Computed values

crystal  space group  case  method  result
PtCu2  P-3m1  (11-20) surface, 6.7 Å film  hybrid DFT (HSE06)  mean density of states in a window of roughly ±0.2 eV centred on EF 0.280 states/eV per atom
cubic Y6Al2N  Fm-3m  -  hybrid DFT (HSE06)  mean density of states in a window of roughly ±0.2 eV centred on EF 0.706 states/eV per atom
cubic Ni6Zn2C  Fm-3m  -  DFT (PBEsol)  mean density of states in a window of roughly ±0.2 eV centred on EF 0.213 states/eV per atom; Hill shear modulus 87.49 GPa; VRH-averaged elastic modulus E 230.7 GPa; second-order elastic constant C11 295.4 GPa; second-order elastic constant C12 170.3 GPa; second-order elastic constant C44 109.6 GPa
rhombohedral YRh2PdGa4(11-20)  R-3m  4.2 Å film  hybrid DFT (HSE06)  mean density of states in a window of roughly ±0.2 eV centred on EF 0.384 states/eV per atom
orthorhombic BaPd2Al5  Immm  -  DFT (PBEsol)  mean density of states in a window of roughly ±0.2 eV centred on EF 0.334 states/eV per atom; Hill shear modulus 46.59 GPa; VRH-averaged elastic modulus E 116.3 GPa; Poisson's ratio (Hill) 0.248; polycrystalline P-wave velocity 5.177 km s⁻¹; transverse elastic wave velocity in the polycrystal 2.997 km s⁻¹
trigonal PdNiIn2Bi(11-20)  P3m1  8.9 Å film  DFT (PBEsol)  mean density of states in a window of roughly ±0.2 eV centred on EF 0.497 states/eV per atom
Mg3Y3Pd2Au  P-62m  (10-10) surface, 19.3 Å film  mBEEF  mean density of states in a window of roughly ±0.2 eV centred on EF 0.795 states/eV per atom
orthorhombic YZr5Zn6(001)  Immm  14.1 Å film  DFT (r2SCAN)  mean density of states in a window of roughly ±0.2 eV centred on EF 0.734 states/eV per atom
rhombohedral Hf3ZrC2N2(11-20)  R3m  4.8 Å film  DFT (PBEsol)  mean density of states in a window of roughly ±0.2 eV centred on EF 0.390 states/eV per atom
monoclinic Ir8Rh2Co(001)  C2/m  5.8 Å film  DFT (r2SCAN)  mean density of states in a window of roughly ±0.2 eV centred on EF 1.299 states/eV per atom; electron spin polarization in an energy window around EF -6.12 %; largest local magnetic moment (spin contribution) 2.162 Bohr magnetons
Zr4GeC2As  -  (11-20) surface slab, about 8 Å thick  DFT (PBEsol)  mean density of states in a window of roughly ±0.2 eV centred on EF 0.417 states/eV per atom
tetragonal Ti2Pt2Pd  P4/mbm  -  DFT (PBEsol)  mean density of states in a window of roughly ±0.2 eV centred on EF 0.690 states/eV per atom
rhombohedral Cu7Al  R-3m  -  DFT (r2SCAN)  mean density of states in a window of roughly ±0.2 eV centred on EF 0.291 states/eV per atom
cubic TiNbMo2(110)  Fm-3m  8.9 Å film  DFT (r2SCAN)  mean density of states in a window of roughly ±0.2 eV centred on EF 1.015 states/eV per atom
monoclinic potassium hexabromoosmate(IV) (K2OsBr6)  C2/m  (001) facet, 11.9 Å film  vdW-DF-C09  mean density of states in a window of roughly ±0.2 eV centred on EF 0.658 states/eV per atom; electron spin polarization in an energy window around EF -99.52 %; largest local magnetic moment (spin contribution) 1.306 Bohr magnetons
tetragonal Pt4NiAg(110)  P4/mmm  5.8 Å film  DFT (LDA)  mean density of states in a window of roughly ±0.2 eV centred on EF 1.612 states/eV per atom; electron spin polarization in an energy window around EF -21.33 %; largest local magnetic moment (spin contribution) 0.630 Bohr magnetons